Computed values

zinc silicate (Pbca) | r2SCAN meta-GGA | √⟨u_a²⟩ of Zn at 298 K: 0.083 Å | rms vibrational amplitude of Zn in the b direction at 298 K: 0.091 Å | 298 K rms displacement ⟨u_c²⟩^(1/2) of zinc atoms: 0.090 Å | √⟨u_a²⟩ of Si at 298 K: 0.070 Å | rms vibrational amplitude of Si in the b direction at 298 K: 0.070 Å | 298 K rms displacement ⟨u_c²⟩^(1/2) of silicon atoms: 0.071 Å
Ca4AsPO (I4mm), hole-type charge carriers | HSE06 + spin-orbit coupling | maximum power factor per unit relaxation time (PF/τ) at room temperature: 7.2 ×10¹⁰ W/(m K² s) | maximum power factor per unit relaxation time (PF/τ) at 600 K: 24 ×10¹⁰ W/(m K² s) | maximum power factor per unit relaxation time (PF/τ) at 900 K: 41 ×10¹⁰ W/(m K² s)